Computed values

[r²SCAN+rVV10] Si(111), with one H on each top Si atom, etch step (*Si)3SiBr + HF(g) → (*Si)2SiBrF + *SiH (HF breaking the Si-Si back bond), 1.15 nm² cell (remark: not checked against measurements): adsorption energy before reaction (negative if bound) = -0.23 eV